Calculated properties

* [MoCl5(H2O)]⁻ in aqueous solution, spin-1 octahedral complex: ωB97M-V/SMD//B3LYP-D4 with no outer waters smallest WBI between Mo and a bonded Cl atom 0.70, maximum Mo–Cl Wiberg bond index 0.71, WBI(Mo–OH₂) 0.27
* [MoCl3(OH)2(H2O)]⁻ in aqueous solution, spin-1 octahedral complex: ωB97M-V/SMD//B3LYP-D4 with no outer waters smallest WBI between Mo and a bonded Cl atom 0.52, maximum Mo–Cl Wiberg bond index 0.59, smallest Wiberg bond order among the Mo–OH bonds 0.83, greatest Wiberg bond index from Mo to a hydroxido ligand 0.92, WBI(Mo–OH₂) 0.23